Simulation summary

Task: estimate the r2SCAN+rVV10 result for monoclinic ordered La3AsSe1.5S0.5 in No. 12.
Answer: elastic constant C44 77.8 GPa, elastic constant C55 33.7 GPa, elastic constant C66 28.6 GPa, elastic constant C15 23.2 GPa, elastic constant C25 -12.3 GPa and elastic constant C35 -9.9 GPa

Task: estimate the r2SCAN+rVV10 result for orthorhombic Rb2LiTlTe2 in No. 72.
Answer: electric field gradient Vzz at Rb 1.78 ×10²¹ V/m², Rb-site field-gradient asymmetry parameter 0.14, size of the Rb NMR quadrupolar coupling CQ 5.74 MHz, highest Rb NQR frequency 2.88 MHz, electric field gradient Vzz at Li 0.035 ×10²¹ V/m² and Li-site field-gradient asymmetry parameter 0.47

Task: estimate the r2SCAN+rVV10 result for monoclinic Mg3(TeO3)2Cl2 in No. 12.
Answer: effective mass of electrons 0.89 m_0

Task: estimate the r²SCAN result for orthorhombic Pd6Cu5Au in No. 65.
Answer: distance between the nearest palladium and copper atoms 2.54 Å and distance between the nearest palladium and gold atoms 2.68 Å

Q: What does r²SCAN give for orthorhombic La3Pt2Ga3 in No. 63?
A: The formation energy from the elements is -1.0 eV per atom.

Task: estimate the r2SCAN+rVV10 result for La6NSe3S2 in C2/m.
Answer: size of the S NMR quadrupolar coupling CQ 0.432 MHz and highest S NQR frequency 0.216 MHz

Task: estimate the r²SCAN result for orthorhombic TaVP in No. 62.
Answer: distance between the nearest vanadium and phosphorus atoms 2.36 Å and distance between the nearest tantalum and phosphorus atoms 2.56 Å

Task: estimate the r²SCAN result for trigonal Nb3Fe8Al in No. 156.
Answer: Nb 4d projected DOS at the Fermi level (states/eV per Nb atom) 1.17, Fe 3d projected DOS at the Fermi level (states/eV per Fe atom) 0.57 and Al 3p projected DOS at the Fermi level (states/eV per Al atom) 0.24

Task: estimate the r²SCAN result for tetragonal La3Y in No. 139.
Answer: interband imaginary permittivity ε″ at 0.5 eV 93, interband imaginary permittivity ε″ at 0.75 eV 63, interband imaginary permittivity ε″ at 1 eV 52, interband imaginary permittivity ε″ at 1.25 eV 39, interband imaginary permittivity ε″ at 1.5 eV 28 and interband imaginary permittivity ε″ at 2 eV 20

Q: What does r2SCAN shifted to the HSE06 gap give for rhombohedral cesium beryllium borate fluoride in No. 155?
A: The refractive index at 589 nm (E ⊥ c) is 1.52 and the c-axis refractive index at 589 nm is 1.48.

Q: What does r2SCAN+rVV10 give for KGd2AgSe4 in Cmcm?
A: The Neel temperature is 6.6 K, the mean-field critical temperature is 12 K, the ΘCW is -17 K, the magnon bandwidth W is 1.1 meV, the spin-wave velocity vsw (maximum) is 0.53 km/s and the velocity of the slowest spin waves is 0.07 km/s.

Task: estimate the r²SCAN result for monoclinic YAgW2O8 in No. 13.
Answer: 2p orbital population per O atom (occupied states) 4.8 and centroid of the occupied O 2p PDOS (E_VBM = 0) -3.83 eV

Task: estimate the HSE06 result for monoclinic Cs2VOF4·H2O in No. 15.
Answer: computed electronic band gap 4.2 eV

Task: estimate the r²SCAN result for orthorhombic La3Pd4Sb4 in No. 71.
Answer: 5d orbital population per La atom (occupied states) 2.1, centroid of the occupied La 5d PDOS (EF = 0) -2.39 eV, 4f orbital population per La atom (occupied states) 0.2, centroid of the occupied La 4f PDOS (EF = 0) -1.87 eV, 4d orbital population per Pd atom (occupied states) 9.4 and centroid of the occupied Pd 4d PDOS (EF = 0) -3.23 eV

Task: estimate the r2SCAN+U result for monoclinic ZnCoF5 in No. 15.
Answer: average on-site plus induced spin moment μs per Co 4 μB

Task: estimate the r2SCAN+U result for monoclinic Ba2CaCuSb2F14 in No. 15.
Answer: distance between the nearest copper and fluorine atoms 1.87 Å, distance between the nearest antimony and fluorine atoms 2.02 Å, distance between the nearest calcium and fluorine atoms 2.27 Å and distance between the nearest barium and fluorine atoms 2.61 Å

Q: What does r2SCAN+rVV10 give for CH6ClNO in Pbcm?
A: The 2p orbital population per N atom (occupied states) is 3.4, the centroid of the occupied N 2p PDOS (E_VBM = 0) is -7.73 eV, the 3p orbital population per Cl atom (occupied states) is 5.7 and the centroid of the occupied Cl 3p PDOS (E_VBM = 0) is -0.63 eV.

Q: What does r2SCAN+U give for monoclinic Li6CoOF6 in No. 12?
A: The conduction-band density-of-states effective mass is 4.8 m_0, the electron effective density of states (Nc) at 300 K is 2.6e+20 per cm³, the ΔE to next CB (same spin) is 1.06 eV, the hole effective mass mh* is 2.6 m_0, the hole density-of-states effective mass is 3.0 m_0 and the VB effective density of states at 300 K is 1.3e+20 per cm³.

Q: What does r2SCAN+rVV10 give for trigonal RaTlBi in No. 156?
A: The effective mass of electrons is 0.30 m_0.

Q: What does r²SCAN give for triclinic In5Ga2Sn in No. 2?
A: The interband imaginary permittivity ε″ at 0.5 eV is 184, the interband imaginary permittivity ε″ at 0.75 eV is 92, the interband imaginary permittivity ε″ at 1 eV is 53, the interband imaginary permittivity ε″ at 1.25 eV is 43, the interband imaginary permittivity ε″ at 1.5 eV is 36 and the interband imaginary permittivity ε″ at 2 eV is 24.

Q: What does r²SCAN give for tetragonal V4Ir5Zn in No. 123?
A: The elastic constant C11 is 491 GPa, the elastic constant C12 is 93.8 GPa, the elastic constant C13 is 196 GPa, the elastic constant C33 is 380 GPa, the elastic constant C44 is 144 GPa and the elastic constant C66 is 80.3 GPa.

Q: What does r2SCAN+rVV10 give for Na3Ba3SbAs2 in P-62m?
A: The formation energy from the elements is -1.1 eV per atom.

Q: What does r²SCAN give for trigonal K2PtC2 in No. 164?
A: The conduction-band density-of-states effective mass is 0.86 m_0, the electron effective density of states (Nc) at 300 K is 2e+19 per cm³, the energy separation to the next conduction band is 1.13 eV, the hole effective mass mh* is 0.49 m_0, the hole density-of-states effective mass is 7.1 m_0 and the VB effective density of states at 300 K is 4.7e+20 per cm³.

Q: What does r²SCAN give for La4CoAl in F-43m?
A: The average on-site plus induced spin moment μs per Co is 0.68 μB.